Calculated properties

We ran r²SCAN with semicore states on a Ga atom (bonded to 4 O at 1.81 to 1.90 Å) in amorphous InGaZnO4 of low density (5.53 g/cm³) (defect-free, quenched sample 8) (remark: such values missed their lab check; a learned potential made the glass) and found that its quadrupole coupling C_Q of ⁷¹Ga is 20.3 MHz.